| Compound | System | Theory | Remark | Solute binding energy relative to a substitutional site in bulk Rh, negative if bound [eV] |
|---|---|---|---|---|
| fcc Rh symmetric tilt Σ5 (310)/[001] GB with F solute | solute on the Rh site 0.2 Å away from the interface plane, boundary area of 0.91 nm² per solute atom | r2SCAN | this method missed its lab check | -1.35 |